First-principles data

* Ti₅MnRu₄ (space group P4/mmm, No. 123): DFT-r2SCAN bare Drude plasma energy 4.25 eV, minimum Drude plasma frequency over polarization directions 3.57 eV, position of the lowest plasmon resonance 10.81 eV, absorptance averaged over the solar spectrum in the opaque limit 43 %, visible transmittance T_vis at a film thickness of 10 nm 12 %, energy width ΔE of the hyperbolic window 0.00 eV
* Mg₆RhIn (space group R3̄m, No. 166): DFT-r2SCAN elastic constant C11 105 GPa, elastic constant C12 46.5 GPa, elastic constant C13 23.5 GPa, elastic constant C33 130 GPa, elastic constant C44 21.7 GPa, elastic constant C14 -23.1 GPa
* Ti₃PdC (space group Imma, No. 74): DFT-r2SCAN L* (CIELAB colour) 74, CIELAB a* 4, CIELAB yellow-blue coordinate b* -2, colour coordinate C* (CIELAB) 4
* GaGeAt (space group Cmcm): r²SCAN+rVV10 4s-projected electron count per Ga site in the occupied bands 1.2, normalized first moment of the occupied Ga 4s projected density of states about the VBM -7.07 eV, 4p-projected electron count per Ga site in the occupied bands 1.8, normalized first moment of the occupied Ga 4p projected density of states about the VBM -4.74 eV, 4s-projected electron count per Ge site in the occupied bands 1.3, normalized first moment of the occupied Ge 4s projected density of states about the VBM -9.23 eV